ZrAgIn in F-43m | DFT (r2SCAN) | mean atomic volume: 22.6 A^3/atom
MgSnF$_6$ in R-3 | DFT (r2SCAN) | incompressibility: 22 GPa
anti-bixbyite Mg$_3$N$_2$ | DFT (r2SCAN) | G-modulus: 86 GPa | elastic modulus (E): 207 GPa
Li(O$_2$)$_4$ in R-3m | DFT (r2SCAN) | mean atomic volume: 12.1 A^3/atom
Sc$_3$CO$_2$ in C2/m | DFT (r2SCAN) | ρ$_{calc}$: 4.28 g cm⁻³ | energy relative to the most stable decomposition products: -45 meV per atom | cohesion energy: 6.79 eV atom⁻¹ | electronic DOS g(E$_F$): 0.22 per eV per atom
Mn2GaSn in I4mm | DFT (r2SCAN) | incompressibility: 70 GPa
Ti$_6$Co$_7$Al$_{17}$ in Fm-3m | DFT (r2SCAN) | enthalpy of formation: -0.53 eV atom⁻¹
Ir$_2$Ge$_3$ in R-3c | DFT (r2SCAN) | enthalpy of formation: -0.24 eV atom⁻¹
FeNi7 in Fm-3m | DFT (r2SCAN) | weight gain in the first step of sulfur uptake: 18.3 %
NaIrF6 in R-3 | DFT (r2SCAN) | incompressibility: 12 GPa
TiVGaN in P-3m1 | DFT (r2SCAN) | net magnetization: 0.00 Bohr magnetons per atom
ScTaC$_2$ in I4$_1$/amd | DFT (r2SCAN) | incompressibility: 250 GPa
GeAs2Te4 in R-3m, no spin | r2SCAN+rVV10 | enthalpy of formation: 0.00 eV atom⁻¹
Mn$_2$AlGe in I4mm | DFT (r2SCAN) | incompressibility: 80 GPa
In$_2$AsP in P-4m2 | DFT (r2SCAN) | enthalpy of formation: -0.38 eV atom⁻¹
Fe$_2$Al$_9$ in P2$_1$/c | PBEsol+DMFT at 600 K with a fixed double counting, paramagnetic | charge gap of the paramagnetic DMFT solution: 0.0 eV | DFT+DMFT mass enhancement factor: 1.17 | coefficient of the T-linear electronic heat capacity per formula unit in DMFT: 17.1 mJ/(mol K²) | largest instantaneous local magnetic moment along one axis from DMFT: 1.61 Bohr magnetons | largest long-lived local moment of the paramagnet along a single axis from dynamical mean-field theory: 0.19 Bohr magnetons